Calculated properties

We ran HISS on O-site N in amorphous Ga-Zn mixed oxide ([Ga]:[Zn] = 2:1) (at an O site originally bonded to Ga at 1.82 Å, Ga at 1.95 Å, Zn at 1.98 Å) (remark: a learned potential made the glass; not checked against measurements, and a related check on crystals missed; one site in one model) and found that its energy change on filling the oxygen vacancy from ½N₂ (charge 0 before and -1 after, Fermi level at the conduction band edge, negative if favourable) is -0.92 eV and its energy change on filling the oxygen vacancy from ½N₂ (charge +2 before and -1 after, Fermi level at the conduction band edge, negative if favourable) is -2.37 eV.
We ran ωB97M-V with measured sublimation enthalpies on the reaction Co(Me-amd)2(g) + 7 CH3CH2OH(g) → Co(s) + 7 CH3CHO(g) + 2 N2(g) + 8 CH4(g) (Me-amd: N,N'-dimethylacetamidinate) (remark: this method missed its lab check) and found that its reaction enthalpy at 298 K is -2.46 eV.
We ran DFT (r2SCAN) on BAs (F-43m) with Se on 3.12% of the As sites (1.1×10²¹ cm⁻³) (periodic array of neutral dopants, at the undoped r2SCAN lattice) (remark: not checked against measurements) and found that its average linear lattice strain if the cell were allowed to relax is 0.044 %, its Δa/a per unit doping concentration is 0.38 Å^3 and its calculated E_g(strained) − E_g(unstrained) for the dopant-induced lattice strain alone is 0.001 eV.
When Zr-O bond breaking by HF(aq) plus H₃O⁺(aq) in ZrO₂ modeled as a Zr(OH)F₂-OZr(OH)₃ cluster (3 further explicit waters, etchant at 1 mol/L, its parts already together, a path on which the metal first binds the new group) is calculated with B3LYP-D4/C-PCM (remark: this method missed its lab check; the metal has fewer neighbors than in many solids, so may react far more easily than its film; the metal may hold too few waters; ωB97M-V's barriers on metals are below measured ones; forms with a further bridge, which can be much lower, were left out), the Gibbs free energy at 25 °C of the upper point relative to the lower point (points taken from the ωB97M-V barrier) is 59.8 kJ mol⁻¹.